Within r2SCAN on HSE06 geometries, the Ta_Hf-La_Hf associate in monoclinic HfO2 (charge -1, spin 1/2, about C1 symmetry, nucleus: Ta with 7 O at 1.98 to 2.25 Å, part of the defect and with the most spin) (remark: transition-metal guests' couplings missed their lab check; the orbital term is left out, and may be large; the isotropic part lacks core polarization; in a test radical the isotropic part was over 25% off the all-electron value) is found to have an axial component b of the ¹⁸¹Ta hyperfine tensor (A∥ = A_iso + 2b) of -58.3 MHz.
The band of the Si-O stretch of O bonded to Ru and Si (one mode per cell) at the reacting site before the step O-Ru(C5H5)(CO)2* + H2O → O-Ru(OH)(CO)2* + CpH (earlier: RuCpEt(CO)2 binds at O-H and loses Et as C2H6) on OH-terminated α-cristobalite SiO2(101) with 4.9 single Si-OH groups per nm² (in-plane cell area of 1.6 nm²) was studied in rev-vdW-DF2 (remark: such values missed their lab check in r2SCAN+rVV10), where its harmonic normal-mode frequency equals 962 cm^-1.